## reaction of GeH3OCH3 with CH3OH to form GeH2(OCH3)2 and H2 in the gas phase
ωB97X-D3(BJ) results
r(Ge–O) for the bond formed in the first product: 1.77 Å
first-product Mayer bond order for the newly created Ge–O bond: 1.02
Hirshfeld atomic charge of germanium in product 1: 0.48 e
r(H-H) for the newly formed bond in product 2: 0.76 Å
Mayer bond order of the newly formed hydrogen–hydrogen bond in the second product: 1.00

## fifth transition state in the aqueous cleavage of the Ge-O bond of Ge(OH)F2-OSiH3 (a cluster model of SiGe's oxide) by water, 3 further explicit waters, in pure water, associative path; at this point: Ge-O breaks
B3LYP-D4/C-PCM results
Ge–O distance to the leaving group: 2.902 Å
imaginary frequency magnitude: 60 cm⁻¹

## second transition state in the aqueous cleavage of the Ge-O bond of Ge(OH)3-OSiH3 (a cluster model of SiGe's oxide) by HF, no further explicit waters, etchant at 1 mol/L, associative path; at this point: H transfer
B3LYP-D4/C-PCM results
Ge–O distance to the leaving group: 2.011 Å
imaginary frequency magnitude: 1307 cm⁻¹

## the first intermediate in the aqueous cleavage of the Ge-O bond of Ge(OGeH3)2(OH)-OGeH3 (a cluster model of GeO2) by acid hydrolysis with H3O⁺, 3 further explicit waters, etchant at 1 mol/L, associative path; at this point: adduct
B3LYP-D4/C-PCM results
Ge–O distance to the leaving group: 1.957 Å